Calculated properties

Mg2Rh3Si [R-3m, #166]
functional: r2SCAN
volume: 15.2 Å³/atom

Y3Co8Sn4 [P63mc]
functional: r2SCAN
shear modulus: 48 GPa
Young's modulus: 127 GPa